Simulation summary

formula, space group, method, formation energy [eV per atom]
FeCo4Ge, C2/m, r2SCAN, -0.05
KTl2CdCl5, Immm, r2SCAN+rVV10, -1.48